First-principles data

- threefold-coordinated Si with back bonds to one Ge, one O and one Si near the interface of HfO2/SiO2 on Si-strained Si0.75Ge0.25(001), 0.6 Å into the Si0.75Ge0.25 from interface 1, the upper (001) face of Si0.75Ge0.25 against SiO2, total charge 0, reaction: Si-H + H2S → Si-SH + H2: r²SCAN+rVV10 (remark: one path at one site in one model; an end point may not be fully relaxed; the products have a lower arrangement; not checked against measurements) energy of the reaction end point, taking the isolated charge-neutral passivated site plus H2S(g) as zero -0.09 eV